According to LDA, Y4Ag4Se3STe4 (Cm) (remark: doubtful: it includes the strain energy of another functional's geometry) has a mixing enthalpy with respect to R-3m YAgSeTe and R-3m YAgSTe of 3.455 meV atom⁻¹.